Computed values

According to r²SCAN, the (0001) surface of Rh3Ga2Al2 (R-3m) (20.2 Å film) has a work function Φ of 4.81 eV.
At the GGA-PBEsol level, Mn6Fe2Co3Ge (Amm2) shows an average volume per atom of 11.3 Å3/atom.
At the TM level, the (001) face of NiBiSe (P213) (12.3-Å-thick slab) (remark: doubtful: it includes the strain energy of another functional's geometry) shows a surface formation energy of 0.71 J/m².
At the TASK level, a two-dimensional crystal of PbB2O3F2 (P31m) (number of layers: 1) (remark: doubtful) shows a calculated direct gap Eg,dir of 5.529 eV.
At the r²SCAN level, the (010) face of Ca2Mg3Au2Ga (Cm) (8.7-Å-thick slab) shows a work function Φ of 3.36 eV.
According to r²SCAN, RbK2Br3 (P1) has a GH of 7.22 GPa, a Young's modulus (Voigt–Reuss–Hill average) of 18.62 GPa, an enthalpy of mixing ΔH_mix from the R3m end members RbBr and KBr of 4.619 meV per atom, an isotropic Poisson ratio (VRH) of 0.290, a polycrystalline longitudinal sound velocity of 2.886 km/s and a transverse wave speed cT in a polycrystalline solid of 1.569 km/s.
At the HISS level, the (010) surface of CaScAuTe3 (P21/m) (10.3 Å film) shows a calculated Eg of 1.00 eV.
At the HSE12s level, Hf2ZrSiC4 (P3m1) shows a calculated direct gap Eg,dir of 1.975 eV and a hole effective mass (harmonic mean over directions) of 0.879 m_e.
According to GGA-PBEsol, Al replacing In (Al_{In}) in UIn3 (Pm-3m) (substituted fraction x = 1/24) has a substitution energy of 0.11 eV.
According to LDA, the (010) face of K5AuCl4 (C2/m) (8.9-Å-thick slab) has an ionization energy of 5.03 eV.
At the GGA-PBEsol level, Ga substituting for Zn (site 2 of 2) in Cs2Zn3S4 (Ibam) (1 in 12) shows a substitution energy of 1.37 eV.
At the HISS level, the (100) face of ordered Cd0.2Hg0.6Zn0.2Se (Imm2) (8.5-Å-thick slab) shows a calculated direct gap Eg,dir of 1.812 eV.